Computed values

[DFT-LDA] rhombohedral LiSr3IrO6 (space group R-3c): net magnetization = 0.1 μB per atom
[DFT (PBE)] cubic Be2MnCo (space group Fm-3m): net magnetization = 0.8 μB per atom
[DFT (PBE)] Li2CoTiO4 (space group C2/m), (010) surface, 5.9 Å film (remark: doubtful): net magnetization = 0.4 μB per atom
[DFT-LDA] monoclinic sodium nickel oxide, (100)-oriented surface, 7.5 Å film: net magnetization = 0.3 μB per atom
[DFT (PBEsol)] RuCoAl2 (space group Fm-3m), (110) surface, 4.1 Å film: net magnetization = 0.3 μB per atom
[DFT (PBEsol)] tetragonal CrFeAs (space group P4/nmm), (001)-oriented surface, 11.7 Å film (remark: doubtful): net magnetization = 0.3 μB per atom
[DFT (PBE)] Mn2P2S3Te3 (space group Cm), sheet, 1 layer: net magnetization = 0.9 μB per atom
[r2SCAN meta-GGA] orthorhombic Li2CuO2 (lithium cuprate) (space group Immm), (010)-oriented surface, 3.7 Å film: net magnetization = 0.2 μB per atom
[DFT (PBEsol)] L12 Fe3Pt, (111)-oriented surface, 6.4 Å film: net magnetization = 2.2 μB per atom
[DFT (PBE)] hcp nickel (space group P6_3/mmc), (0001)-oriented surface, 11.9 Å film: net magnetization = 0.6 μB per atom
[rVV10] CrSiTe3 (space group R-3), sheet, 1 layer: net magnetization = 0.6 μB per atom
[DFT (PBE)] rhombohedral FePd (iron palladium) (space group R-3m), (11-20)-oriented surface, 4.0 Å film: net magnetization = 1.7 μB per atom
[DFT (PBE)] VFe (space group Pm-3m), (110) surface, 10.2 Å film (remark: doubtful): net magnetization = 0.2 μB per atom
[DFT-LDA] L10 NiFe (space group P4/mmm), (110) surface, 7.1 Å film: net magnetization = 1.7 μB per atom
[DFT-LDA] monoclinic CrPSe4 (space group C2/m): net magnetization = 0.5 μB per atom
[PW91] Co4AlFe3 (space group Im-3m): net magnetization = 1.8 μB per atom